First-principles data

Calculations on ZrGeTe$_3$ in Pnma, No. 62 with HSE06+D3 yield an E$_{form}$ of -0.61 eV/atom.

With HSE06, we obtain for MoSb14O24 in P1 an E$_{form}$ of -1.30 eV/atom.

With r²SCAN, we obtain for Na2US3 in C2/m an E$_{form}$ of -1.72 eV/atom.

Calculations on Bi$_2$GeO$_5$ in Cmc2$_1$, No. 36 with r²SCAN yield an E$_{form}$ of -1.53 eV/atom.